Task: estimate the PBEsol+DMFT at 600 K, paramagnetic result for Pt3VO8 (space group C2/m).
Answer: largest unscreened (instantaneous) local moment along one axis within DMFT 1.61 μB and largest screened local moment along one axis from paramagnetic DMFT 1.0 μB